formula  functional  N2 binding energy [kJ/mol]  CO2 binding energy [kJ/mol]  mass density [g/cm³]  pore-limiting diameter (PLD) [Å]
OFF-framework SiO₂ (3 Ge, Cu sited at B)  Ours   (PBE-D4)  78.2  44.8  1.89  5.8